NiRhZnIn (Pmmm)
functional: DFT-r2SCAN
single-crystal elastic constant C11: 207 GPa
single-crystal elastic constant C12: 146 GPa
single-crystal elastic constant C13: 151 GPa
single-crystal elastic constant C22: 242 GPa
single-crystal elastic constant C23: 90.9 GPa
single-crystal elastic constant C33: 260 GPa

NaPdPS$_{4}$ (I4/mcm)
functional: DFT-r2SCAN
mean atoms-in-molecules (AIM) charge on Na: 0.89 e
mean atoms-in-molecules (AIM) charge on Pd: 0.40 e
mean atoms-in-molecules (AIM) charge on P: 1.49 e
mean atoms-in-molecules (AIM) charge on S: -0.69 e

CsRbS (P4/nmm)
functional: r2SCAN+rVV10
electron effective mass m*: 0.37 mₑ

Sc$_{2}$IrPd$_{3}$Ge$_{4}$ (P$\bar{4}$m2)
functional: DFT-r2SCAN
closest Pd–Ge contact distance: 2.38 Å
closest Ir–Ge contact distance: 2.49 Å
closest Sc–Ge contact distance: 2.96 Å

Mg2TaPd9 (P4/mmm)
functional: DFT-r2SCAN
V$_{zz}$(Mg): 0.24 ×10²¹ V/m²
(V$_{xx}$ − V$_{yy}$)/V$_{zz}$ at the Mg site: 0.00
magnitude of e²qQ/h at the Mg site: 1.14 MHz
highest NQR transition frequency for Mg: 0.341 MHz

Sc$_{2}$NiAs$_{2}$ (P6$_{3}$/mmc)
functional: DFT-r2SCAN
color coordinate L*: 71
a* value: -3
colour coordinate b*: 0.00
CIELAB chroma C*: 3

Hf$_{2}$AsSe$_{2}$ (R$\bar{3}$m)
functional: r2SCAN+rVV10
imaginary part of the interband dielectric function at 0.5 eV: 0.00
imaginary part of the interband dielectric function at 0.75 eV: 0.27
imaginary part of the interband dielectric function at 1 eV: 6.1
imaginary part of the interband dielectric function at 1.25 eV: 9.6
imaginary part of the interband dielectric function at 1.5 eV: 17
imaginary part of the interband dielectric function at 2 eV: 5.7

famatinite Cu$_{3}$SbS$_{4}$
functional: DFT-r2SCAN
color coordinate L*: 58
a* value: 5
colour coordinate b*: -5
CIELAB chroma C*: 7

Lu$_{2}$Cu$_{2}$O$_{5}$ (Pna2$_{1}$)
functional: DFT-r2SCAN
m*$_{DOS}$ (electrons): 12 mₑ
effective density of states in the conduction band at 300 K: 1.1e+21 per cm³
gap to the next-higher conduction band in the same spin channel: 0.00 eV
hole effective mass: 14 mₑ
hole DOS effective mass: 13 mₑ
valence band effective density of states N$_{v}$ at 300 K: 1.2e+21 per cm³

Hf2MoAl (Fm-3m)
functional: DFT-r2SCAN
reflectivity for light of wavelength 450 nm: 51 %
reflectivity for light of wavelength 550 nm: 46 %
reflectivity for light of wavelength 633 nm: 50 %
reflectivity for light of wavelength 650 nm: 52 %

KTbGeS$_{4}$ (P2$_{1}$)
functional: r2SCAN+rVV10
b-axis hole effective mass: 0.33 mₑ
hole effective mass at 7 degrees from the crystallographic a direction: 4.0 mₑ
hole effective mass m$_{h}$* at 7° from the (001) normal: 15 mₑ

VNiPd (Pmmm)
functional: DFT-r2SCAN
mean Bader basin volume V$_{Bader}$ of V: 9.9 Å^3
mean Bader basin volume V$_{Bader}$ of Ni: 12.3 Å^3
mean Bader basin volume V$_{Bader}$ of Pd: 16.2 Å^3